First-principles data

Q: What does rev-vdW-DF2 give for a 2D form of hexagonal InS in P63/mmc, No. 194 (1-layer slab)?
A: The EA is 4.8 eV.